DFT results

compound & symmetry & method & remark & result \\
\hline
YWN3 & Pm, No. 6 & TASK & - & hole effective mass mh* harmonically averaged over directions 0.528 m0 \\
TiTaWRh & F-43m, No. 216 & DFT-HSE06 & doubtful: it includes the strain energy of another functional's geometry & enthalpy of formation -0.46 eV per atom \\